At the r²SCAN ΔSCF on HSE06 geometries level, an O atom (bonded to 2 Si at 1.61 to 1.64 Å with an angle of 140°; 3.5 Å from the defect's centre; 0.8 Å into the amorphous SiO2 from the Si/SiO2 interface at the channel's lower face) at a Si dangling bond (backed by three Si) (charge 0; spin moment 1 μB; 0.7 Å into the Si from the Si/SiO2 interface at the channel's lower face) in a stack of ZrO2/SiO2 bilayer on (001) silicon (remark: atoms' shifts narrowly missed their lab check; one small model of the interface; the mean of any spin-split line) shows a core-level O 1s binding-energy shift (relative to the mean line inside the amorphous SiO2 on the channel's upper face without the defect) of -0.78 eV.